| Compound | System | Functional | Result |
|---|---|---|---|
| product complex of the gas-phase protolysis RuOF4 + HN(CH3)2 → RuO(N(CH3)2)F3 + HF | singlet | ωB97X-D3(BJ) | d(Ru–F) for the bond broken by the reaction 3.73 angstrom; MBO of the Ru–F bond that breaks in the reaction 0.00; d(H–N) for the bond broken by the reaction 3.12 angstrom; MBO of the H–N bond that breaks in the reaction 0.00; ruthenium–nitrogen distance for the bond that the reaction forms 1.81 angstrom; Ru–N Mayer BO (bond made in the reaction) 1.25 |
| the reactant complex of the gas-phase protolysis Ru(OH)2F3 + H2O → Ru(OH)3F2 + HF | doublet | ωB97X-D3(BJ) | d(Ru–F) for the bond broken by the reaction 1.93 angstrom; MBO of the Ru–F bond that breaks in the reaction 0.69; d(H–O) for the bond broken by the reaction 0.98 angstrom; MBO of the H–O bond that breaks in the reaction 0.95; ruthenium–oxygen distance for the bond that the reaction forms 3.52 angstrom; Ru–O Mayer BO (bond made in the reaction) 0.00 |